Simulation summary

formula & symmetry & system & functional & remark & result & measured \\
\hline
ZnTe & F-43m & +1.5% biaxial strain in the (001) plane & GGA-PBEsol & - & mass per unit volume 5.664 g/cc; ⟨d_NN⟩ 2.639 Å; shortest Zn–neighbor distance in the first coordination shell 2.639 Å; longest Zn bond length in the first coordination shell 2.639 Å; ε_zz (z normal to the (001) plane) -1.704 % & unstrained ZnTe (zincblende, F-43m): density = 5.636 g/cm³ \\
Hf2TiCN2 & P3m1 & - & GGA-PBEsol & - & computed E_g 0.00 eV & - \\
Hf₂WC₃ (hafnium tungsten carbide) & I4/mmm & - & PET-OMat-S (machine-learned potential) & without LO-TO splitting & highest optical phonon frequency at Γ 675 1/cm & - \\
zirconium disulfide & - & two-dimensional crystal & r²SCAN & - & ionization potential 6.81 eV & - \\